crystal, symmetry, system, theory, remark, elastic Debye temperature [K]
Co5 Ir1 Ta1 Ti1, #25, -, GGA-PBEsol, -, 493.5
Cu1 Hf1 Pd1, #107, -, HSE, -, 311.1
ordered Ge0.9Sn0.1, #82, -, GFN1-xTB (tight binding), -, 286.7
N6 Sr1, #11, on the lattice of BaN6, GGA-PBEsol, -, 263.3
Co1 Ir4 Mo3, #35, -, GGA-PBEsol, -, 412.3
C4 V3 W1, #123, -, r²SCAN, doubtful, 806.6
Mn1 N2 W1, #194, -, r²SCAN, doubtful, 521.1
Fe2 Si3 Ti1, #65, -, LDA, -, 581.9
La1 N2 Zr1, #123, -, r²SCAN, -, 518.0
Cl5 Mn1 Tl3, #140, -, HISS, -, 131.1
In1 V3, #123, on the lattice of Nb3In, GGA-PBEsol, -, 288.9
Al1 Cu1 Pd2, #123, -, LDA, -, 417.2
As2 Cd1 Na4, #166, -, HSE, -, 216.5
Ag1 Mg1 Sr2, #11, -, r²SCAN, -, 146.0
Mn1 Pd7, #166, -, GGA-PBEsol, -, 322.1
Cd2 Mg1 Te4 Zn1, #160, R3m order with 30% unlike pairs, PET-OMat-S (machine-learned potential), -, 170.7
Be1 Mg1 O2, #122, -, r²SCAN, -, 801.8
Al2 S2 Se3, #8, on the lattice of Ga2Se3S2, r²SCAN, -, 294.7
Al4 Cu2 Fe1, #139, -, MACE-MPA-0 (machine-learned potential), -, 500.9
Li2Ga2SiS6, Cc, on the lattice of Li2In2SiS6, r²SCAN, -, 328.2
ordered Sn0.25Si0.25Ge0.5, #25, -, GGA-PBEsol, -, 322.6
Cd1 Mg2 Se4 Sn1, #12, -, r²SCAN, -, 295.4
Ba3SSe2, P-3m1, -, GGA-PBEsol, -, 224.9
Hg1 Pb3 Sn2 Te6, #12, -, HSE, -, 154.2